First-principles data

r²SCAN+rVV10 run on clean m-HfO2(-111), ligand transfer O* + GeF4 → O-GeF3* + F*, which hands F to a top Hf atom (originally bonded to 6 O), 1.31 nm² surface cell (remark: the saddle covers only a later part of the step) finished: Bader charge of the reacting Hf atom at the transition state = 2.77 e, Bader charge of the reacting O atom at the transition state = -1.28 e, Bader charge of the reacting Ge atom at the transition state = 2.65 e, Bader charge of the reacting F atom at the transition state = -0.74 e